Simulation summary

## zincblende BP, bromine replacing phosphorus
DFT (r2SCAN) results
shortest Br–B bond length, q = +1: 2.17 Å
off-centre displacement of the Br atom at charge +1: 0.02 Å
shortest Br–B bond length, q = 0: 2.16 Å
off-centre displacement of the Br atom at charge 0: 0.02 Å